Q: What does optB88-vdW//r2SCAN+rVV10 give for the reaction HfCp(OMe)3 → Hf(C5H5)(OMe)2* + OMe* (HfCp(OMe)3 = (cyclopentadienyl)trimethoxohafnium) at a full inhibitor layer of butanethiol (bound by BuSH → C4H9S* + ½ H2; 5.7 per nm²), less one molecule per cell, on bare Ru(0001) (1.57 nm² cell) (remark: not checked against measurements; from a constrained structure, not a true saddle)?
A: The transition-state energy relative to the separated reactants is 2.80 eV, the activation barrier relative to the adsorbed state is 3.73 eV and the inhibitor-induced shift in transition-state energy (inhibited minus uninhibited surface, each at its best site) is 4.72 eV.

Task: estimate the optB88-vdW//r2SCAN+rVV10 result for the reaction O-[C4H12NSi]* + MoOCl4 → O-MoOCl3* + [C4H12NSi]Cl at a full inhibitor layer of bis(dimethylamino)dimethylsilane (bound by SiMe2(NMe2)2 + H* → SiC4H12N* + C2H7N; 1.8 per nm²), less one molecule per cell, on amorphous Al2O3 with 7.2 OH per nm² (1.11 nm² cell) (remark: not checked against measurements; an unconfirmed saddle; one patch of a glass that a learned potential made; other bonds change too; the slab has a lower form).
Answer: transition-state energy relative to the separated reactants -0.82 eV and activation barrier relative to the adsorbed state 0.21 eV